{"compound": "ScNi2Si2", "space_group": "I4/mmm", "system": "(111) top surface, current in that plane and perpendicular to [1-10], single crystal with fully diffuse surfaces", "method": "r²SCAN + a Boltzmann size-effect model", "remark": "not checked against measurements; its bulk resistivity comes from a calculation that missed its lab check", "resistivity of a 5 nm wide square wire at 295 K [μΩ-cm]": 23.2, "resistivity of a 10 nm wide square wire at 295 K [μΩ-cm]": 17.3, "resistivity of a 20 nm wide square wire at 295 K [μΩ-cm]": 14.3}